DFT results

r2SCAN predicts that tetragonal RbRh₂As₂ (I4/mmm, #139) has a ρ(300 K) for 8 nm × 8 nm wire from r2SCAN of 32.3 μΩ·cm.
r2SCAN gives tetragonal Cu₂In₃Al (P4̄m2, #115) a ρ(300 K) for 8 nm × 8 nm wire from r2SCAN of 16.9 μΩ·cm.